* La₈O₈SeTe₃ (P4/mmm, tetragonal), 600 K: r2SCAN phonon frequency at which cumulative κ_lat reaches 50% of the total 73 cm-1, phonon frequency at which cumulative κ_lat reaches 90% of the total 352 cm-1
* AgAuF₆Pd (P4₂nm, tetragonal): r²SCAN with spin–orbit coupling (remark: The undoped crystal's own electrons and holes change the coefficient by 10 μV/K or more up to 10¹⁸ per cm³ at 300 K, up to 10²⁰ at 600 K and up to 10²¹ at 900 K, and the second set's often at heavier doping and lower temperature too. Those values, of which some even have their sign reversed, hang on the gap, and on giving electrons and holes the same relaxation time. r2SCAN usually makes a gap too narrow. HSE06 gives these bands a gap of 1.04 eV; The holes are so heavy that they may hop rather than move in bands, which the calculation assumes) intrinsic conductivity normalised by the relaxation time τ at 300 K 0.00082 ×10¹⁸ per Ω m s, intrinsic conductivity normalised by the relaxation time τ at 600 K 0.18 ×10¹⁸ per Ω m s, intrinsic conductivity normalised by the relaxation time τ at 900 K 1.2 ×10¹⁸ per Ω m s
* Ca₅Se₆Sn (C2/m, monoclinic), 300 K: r²SCAN+rVV10 phonon frequency at which cumulative κ_lat reaches 50% of the total 48 cm-1, phonon frequency at which cumulative κ_lat reaches 90% of the total 132 cm-1
* BaB₁₂H₁₂ (barium dodecahydro-closo-dodecaborate) (P31c, trigonal): r2SCAN one-dimensional r.m.s. amplitude of vibration of barium atoms at 298 K 0.126 Å, one-dimensional r.m.s. amplitude of vibration of boron atoms at 298 K 0.133 Å, one-dimensional r.m.s. amplitude of vibration of hydrogen atoms at 298 K 0.189 Å